DFT results

compound & system & functional & remark & result \\
\hline
bare Si0.5Ge0.5(100), with buckled dimers (p(2×2)) & reaction Ge2H6 → GeH2(GeH3)* + H*, 1.22 nm² cell & HSE06-D3(BJ)//r²SCAN+rVV10 & not checked against measurements; one random arrangement of the alloy & ΔE$_{r}$ for forming the adsorbed products from the non-interacting reactants -2.26 eV \\
cyclo[C(CHCH$_{2}$)CHCHCHCHCH]* + * → cyclo[C(CHCH)CHCHCHCHCH]* + H* over Mo(321) & - & RPBE//rev-vdW-DF2 & not checked against measurements & reaction energy at infinite separation of the adsorbed species -0.16 eV \\
reaction Ir(hfac)* + O* → Ir* + CF3C(O)2CHC(CF3)O* on Ir(211) & hfac: hexafluoroacetylacetonate & RPBE//rev-vdW-DF2 & this method puts whole depositions too far uphill & reaction energy at infinite separation of the adsorbed species 1.15 eV \\
CH$_{2}$CCHC* → CH$_{2}$C* + CHC* reaction on silicon-terminated PtSi(011) (axes b < a < c) & - & r²SCAN+rVV10//rev-vdW-DF2 & not checked against measurements; the surface itself rearranges & reaction energy at infinite separation of the adsorbed species 0.91 eV \\
H-terminated Si(100)-(2×1), one H per surface dimer atom & reaction SiMe3(NMe2) → SiMe3* + NMe2* (opening one of the surface's Si-Si bonds; SiMe3(NMe2) = (dimethylamino)trimethylsilane), in-plane cell area 1.18 nm² & r²SCAN+rVV10 & not checked against measurements & ΔE$_{r}$ for forming the adsorbed products from the non-interacting reactants 0.04 eV \\
elementary step SiClN(C(CH$_{3}$)(NCH$_{3}$))(CH$_{3}$)* → SiCl* + Me-amd* over Si-terminated IrSi(011) in the b < a < c setting & Me-amd: N,N'-dimethylacetamidinate & optB88-vdW//rev-vdW-DF2 & not checked against measurements & reaction energy at infinite separation of the adsorbed species 0.54 eV \\
*BF$_{3}$ → *BF$_{2}$ + *F over W(110) & - & r²SCAN+rVV10//rev-vdW-DF2 & not checked against measurements & reaction energy at infinite separation of the adsorbed species 0.21 eV \\
amorphous phosphosilicate with a 1:8 phosphorus-to-silicon atom ratio (represented by Si$_{32}$P$_{4}$O$_{74}$) & reaction P-O + HCl → P-Cl + H-O of one molecule with one P-O bond, single representative site, bond length 1.57 Å, bond angle 122° at the leaving O, nearest neighbors 4 O for the attacked P and 1 P and 1 Si for the leaving O & PBE0-D3(BJ) on r²SCAN+rVV10 geometries & the same calculation in r2SCAN+rVV10 missed its lab check on reaction energies; the glass is a bond-switching model; other bonds change too & ΔE$_{r}$ with respect to the isolated gas molecule and the empty glass host (exothermic if < 0) 1.07 eV \\
*CH$_{2}$CHCO → *CHCHCO + *H over Ru(0001) & - & RPBE//rev-vdW-DF2 & not checked against measurements & reaction energy at infinite separation of the adsorbed species -0.30 eV \\
the reaction H2O* + O* → 2 OH* on Ni/Si-terminated NiSi(010) (axes b < a < c) & - & RPBE//rev-vdW-DF2 & not checked against measurements & reaction energy at infinite separation of the adsorbed species -0.64 eV \\
the reaction SiI3CH3* → CH3* + SiI3* on Si-terminated C54-TiSi2(111) & - & optB88-vdW//rev-vdW-DF2 & not checked against measurements & reaction energy at infinite separation of the adsorbed species -0.41 eV \\
α-cristobalite SiO2(101) with 4.9 single silanols per nm² & reaction O-Co(C5H5)* + H2O → O-Co(OH)* + CpH (co-reactant's ligand exchange; following O-H* + CoCp2 → O-Co(C5H5)* + CpH; the grafted Co is bonded to one O and one OH of the surface), 1.63 nm² cell & ωB97M-V//r²SCAN+rVV10 & not checked against measurements; the reference surface isn't in its lowest form; the reference surface relaxed to a lower form & energy change on going from the separated reactants to the separated products 0.92 eV; ΔE$_{rxn}$ from the separated reactants to the separated products, at the most favourable site found 0.58 eV; reaction energy from separated reactants to adsorbed products, before desorption 0.08 eV; energy required to desorb the gaseous product 0.84 eV \\
clean Cu$_{2}$O(111) slab & ligand transfer O* + SO2Cl2 → O-SO2Cl* + Cl*, which hands Cl to a top Cu atom (originally bonded to 1 O), 1.24 nm² slab cell & RPBE//r²SCAN+rVV10 & not checked against measurements & reaction energy relative to the separated reactants -1.53 eV \\
pristine Cu(111) & reaction [C4H9S]* + AlMe3 → Me* + [C4H9S]AlMe2 (AlMe3 = trimethylaluminium) at a full inhibitor layer of butanethiol (bound by BuSH → C4H9S* + ½ H2; 6.1 per nm²), in-plane cell area 1.48 nm² & r²SCAN+rVV10 & not checked against measurements & ΔE$_{r}$ for non-interacting reactants going to non-interacting products 1.48 eV \\
splitting of chemisorbed RuCl(CO)$_{3}$ into adsorbed Ru(CO)$_{3}$ and a chlorine adatom on Al-terminated RuAl(100) & - & optB88-vdW//rev-vdW-DF2 & this method puts whole depositions too far uphill & reaction energy at infinite separation of the adsorbed species -1.36 eV \\
reaction between adsorbed Al(N(CH$_{3}$)$_{2}$)2 and adsorbed TaCl$_{5}$ yielding Al(N(CH$_{3}$)$_{2}$)2Cl and TaCl$_{4}$ adsorbates on aluminum-terminated Al$_{3}$Ta(110) & - & r²SCAN+rVV10//rev-vdW-DF2 & this method puts whole depositions too far uphill; the program warned about an electronic state & reaction energy at infinite separation of the adsorbed species -1.62 eV \\
pristine Co(0001) & reaction Ru(EtCp)2 → Ru(EtCp)* + EtCp* (Ru(EtCp)2 = bis(ethylcyclopentadienyl)ruthenium) at a full inhibitor layer of (dimethylamino)trimethylsilane (bound by SiMe3(NMe2) → SiC5H14N* + ½ H2; 2.0 per nm²), less one molecule per cell,, in-plane cell area 1.47 nm² & optB88-vdW//r²SCAN+rVV10 & not checked against measurements & ΔE$_{r}$ for forming the adsorbed products from the non-interacting reactants -1.78 eV \\
splitting of adsorbed cyclo[C(CH$_{2}$CH$_{3}$)(SiCl)CHCHCHCH] into surface-bound ethylcyclopentadienyl and SiCl on the nickel-terminated (100) face of δ-phase Ni$_{2}$Si (lattice constants b < a < c) & - & rev-vdW-DF2 & not checked against measurements & reaction energy at infinite separation of the adsorbed species -0.23 eV \\
H-covered Ge(111) & reaction SiH2(g) + H* → SiH3* (insertion in a surface bond) at a surface Ge atom, in-plane supercell area 1.25 nm² & RPBE//r²SCAN+rVV10 & not checked against measurements; a structure isn't fully relaxed & reaction energy from separated reactants to product -2.57 eV \\
Si$_{46}$N$_{32}$C$_{26}$H$_{28}$ model of a-SiCN:H at 21 at% H & reaction Si-H + HF → Si-F + H2 of one molecule with one Si-H bond, lowest-lying among such bonds considered & rev-vdW-DF2 on r²SCAN+rVV10 geometries & the same calculation in r2SCAN+rVV10 missed its lab check on reaction energies; the glass is a bond-switching model; this glass's gap and easiest reactions may be those of defects & energy change on reaction (starting from the free gas and the empty glass, by-product lost to the gas phase, negative if energetically favoured) -1.50 eV \\
the reaction Co(CH2CHCH2)(CO)3* → Co(CH2CHCH2)(CO)2* + CO* on Co/Si-terminated CoSi(100) & - & rev-vdW-DF2 & this method puts whole depositions too far uphill & reaction energy at infinite separation of the adsorbed species -1.94 eV \\
reaction Rh(PF3)* → Rh* + PF3* on Si-terminated MnP-type RhSi(011) (axes b < a < c) & - & r²SCAN+rVV10//rev-vdW-DF2 & this method puts whole depositions too far uphill & reaction energy at infinite separation of the adsorbed species 0.76 eV \\
a-Al$_{2}$O$_{3}$ with a surface OH coverage of 7.2 per nm² & reaction O-H* + WF6 → O-WF5* + HF at a full inhibitor layer of bis(dimethylamino)dimethylsilane (bound by SiMe2(NMe2)2 + H* → SiC4H12N* + C2H7N; 1.8 per nm²), in-plane cell area 1.11 nm² & optB88-vdW//r²SCAN+rVV10 & not checked against measurements; one patch of a glass that a learned potential made; the slab has a lower form & ΔE$_{r}$ for forming the adsorbed products from the non-interacting reactants -0.67 eV; ΔE$_{r}$ for non-interacting reactants going to non-interacting products -1.06 eV \\
TiN(111) surface with a full O monolayer at bulk-continuation N sites, one in three O present as O-H & reaction OH* + BuPO3H2 → O2P(OH)Bu* + H2O (BuPO3H2 = butylphosphonic acid), in-plane cell area 0.93 nm² & RPBE//r²SCAN+rVV10 & not checked against measurements & ΔE$_{r}$ for non-interacting reactants going to non-interacting products 0.62 eV \\